Calculated properties

At the HSE06+SOC level, p-type carriers in monoclinic Ag1 Ga1 O8 Se2 in #12 (remark: The holes are so heavy that they may hop rather than move in bands, which the calculation assumes) shows an absolute Seebeck coefficient S(T = 300 K) at doping level N = 1e+18 cm⁻³ of 764 uV/K, an absolute Seebeck coefficient S(T = 300 K) at doping level N = 1e+19 cm⁻³ of 566 uV/K, an absolute Seebeck coefficient S(T = 300 K) at doping level N = 1e+20 cm⁻³ of 367 uV/K and an absolute Seebeck coefficient S(T = 300 K) at doping level N = 1e+21 cm⁻³ of 166 uV/K.